Computed values

Ti3RhZn2 (P4mm, #99)
functional: r²SCAN
density of states within about 0.4 eV of the Fermi energy: 0.656 states/eV per atom

Fe3Co4 (R-3m, #166)
functional: PBEsol+DMFT
highest long-lived on-site d-electron moment in the paramagnetic (PM) phase: 2.361 Bohr magnetons
largest unscreened (instantaneous) d-shell local moment: 2.648 Bohr magnetons

Hf2ZrTiSe8 (P2), sheet, 2 layers
functional: DFT-LDA
E_vac − E_CBM: 5.59 eV

Mg2YCu2Ge2 (R-3m, #166), As_Ge, substitution level 1/14
functional: PET-MAD-S 1.6 (machine-learned potential)
energy of substitution: -0.25 eV

(110)-oriented MnRhTe surface (F-43m, #216), t_film = 6.4 Å
functional: r²SCAN
magnetic moment: 1.35 μ_B/atom

Ti3Ru3Ni2Al2 (Amm2), (010) surface, 4.1 Å film
functional: r2SCAN+rVV10
density of states within about 0.2 eV of the Fermi energy: 0.664 states/eV per atom

(100)-oriented Mg3ZnO4 surface (Imm2, #44), t_film = 7.0 Å
functional: HSE
calculated lowest direct bandgap: 3.842 eV

BiInNi2O6 (R3, #146), neutral V_In, 40-atom simulation cell
functional: HSE
density of states within about 0.4 eV of the Fermi energy: 0.085 states/eV per atom
spin polarization around the Fermi energy: -63.07 %
cell spin magnetic moment: 7 Bohr magnetons
maximum atom-resolved spin moment: 1.614 Bohr magnetons

TiMnTe4 (P-3m1, #164), Nb_Ti, substitution level 1/4
functional: rVV10
density of states within about 0.4 eV of the Fermi energy: 0.686 states/eV per atom
spin polarization around the Fermi energy: -10.38 %
maximum atom-resolved spin moment: 2.950 Bohr magnetons

Rh2Pt (Pnma, #62)
functional: GGA-PBEsol
volume per atom: 14.0 Å³ per atom

PdAu2In6 (Immm, #71)
functional: r²SCAN
unit-cell parameter a: 4.622 Å
lattice constant b: 6.504 Å
lattice parameter c: 13.79 Å
mass density: 9.530 g/cc
avg. NN distance r_NN: 2.784 Å
separation of the closest pair of atoms: 2.761 Å

Sr2Pt4NiGe3 (P-4m2)
functional: r²SCAN
formation energy from the elements: -0.74 eV per atom

MoN (P3m1), Ti substituting for Mo, 1 in 18
functional: r²SCAN
unit-cell parameter a: 2.861 Å
lattice parameter c: 2.831 Å
mean distance between the dopant and its 6 nearest neighbours: 2.150 Å
relative variation of the volume per atom: -0.388 %

Ta2Ni4AlGe5 (I4/mmm, #139)
functional: SCAN
remark: doubtful: it includes the strain energy of another functional's geometry
TaNi2Al3–TaNi2Ge3 mixing energy (P4/mmm endmembers as reference): -30.82 meV per atom

Mo12IrNiAl2 (Pmm2, #25), neutral N_i, 32-atom supercell, elemental reference states
functional: r2SCAN+SOC
remark: doubtful: it includes the strain energy of another functional's geometry
energy of formation: 0.72 eV

ZnSiO3 (Ibam), Sn substituting for Si, 12.5% Sn
functional: GW (G₀W₀@r2SCAN)
calculated largest energy gap near the Fermi level: 5.681 eV
calculated occupied-unoccupied gap: 5.681 eV

ScFe6Ga6 (C2/m, #12), Si_Ga (site 2 of 3), substitution level 1/12
functional: r2SCAN+rVV10
density of states within about 0.4 eV of the Fermi energy: 0.465 states/eV per atom
spin polarization around the Fermi energy: 0.70 %
cell spin magnetic moment: 26.55 Bohr magnetons
maximum atom-resolved spin moment: 2.474 Bohr magnetons

NbMo2SSe5, neutral Nb_Mo (next to 6 Se) in a sheet, 27-atom simulation cell
functional: r²SCAN
remark: doubtful
workfunction: 5.62 eV

(100)-oriented TlSbF6 surface (C2/m, #12), t_film = 7.6 Å
functional: GGA-PBEsol
avg. NN distance r_NN: 2.012 Å
slab thickness d between the centres of the outermost atoms: 7.215 Å
separation of the closest pair of atoms: 1.879 Å

MgHN (Ama2), (110) surface, 5.3 Å film
functional: HISS
calculated lowest direct bandgap: 3.689 eV

(110)-oriented Fe5Ir4 surface (I4/mmm, #139), t_film = 11.0 Å
functional: r²SCAN
γ_surf: 2.57 J/m^2

AgAlS2 (P3m1, #156), Te_S (4-fold site), 12.5% Te-doped
functional: GGA-PBEsol
calculated largest energy gap near the Fermi level: 1.079 eV
calculated occupied-unoccupied gap: 1.079 eV
lab value: undoped AgAlS2 (chalcopyrite, I-42d): band gap 3.13 eV

chalcopyrite ZnSnAs2, Si_As, substitution level 1/16
functional: r²SCAN
energy of substitution: 1.45 eV

Ni4AuAgIn6 (P2/m, #10), neutral Au_In (next to 1 Ag, 1 Au, 3 In and 4 Ni), 36-atom simulation cell
functional: r²SCAN
average nearest-neighbor outward relaxation at the defect site: -0.027 Å
max. displacement of host atoms: 0.146 Å